formula  space group  system  theory  remark  result  experiment
6H-ZnS  -  under uniaxial strain of -4.5% in the [0001] direction  PW91  -  calculated band gap 1.94 eV  unstrained ZnS (6H, P63mc): band gap 3.84 eV
TaS2  -  2D sheet, in-plane εxx = εyy = +3%  DFT (LDA)  -  lowest optical phonon at the zone centre (negative if imaginary) 209.9 cm⁻¹  -
TiVCo2Si2  Pmn21, No. 31  biaxially strained by -1.5% in the (001) plane  DFT-PBE  -  volume 12.3 Å³ per atom  -
InSb  -  sheet  LDA (VWN)  doubtful  density of states within about 0.2 eV of the Fermi level 0.493 states/eV per atom  -